Calculated properties

γ-TaNO by optB88-vdW (remark: doubtful: it includes the strain energy of another functional's geometry) → enthalpy of formation -2.27 eV per atom
Zr2Mo3Si4 [P2_1/c] by MACE-MPA-0 (machine-learned potential) → enthalpy of formation -0.73 eV per atom